Calculated properties

Crystal  Symmetry  Case  Functional  Remark  Fermi-contact hyperfine coupling a for silicon-29 [MHz]  Anisotropic HF interaction constant b for ²⁹Si (defined by A∥ = a + 2b) [MHz]
diamond cubic Si  Fd-3m, no. 227  Ga-Ni pair (Ga_Si–Ni_i), charge 0, spin 1/2, about Cs symmetry, nucleus: Si with 4 Si at 2.34 to 2.36 Å, 4.51 Å from the atom with the most spin, mean of 2 alike  DD-PBE0 on HSE06 geometries  the isotropic part lacks core polarization  -12.0  -3.49
4H-SiC  -  Cl-Sc pair (Cl_C–Sc_Si), 4H polytype, charge +1, spin 1/2, on the quasi-cubic site of C and the quasi-cubic site of Si, about Cs symmetry, nucleus: Si with 4 C at 1.89 to 1.90 Å and 1 Si at 2.61 Å, 2.61 Å from the atom with the most spin, mean of 2 alike  PBEsol on HSE06 geometries  the isotropic part lacks core polarization  -17.5  -1.77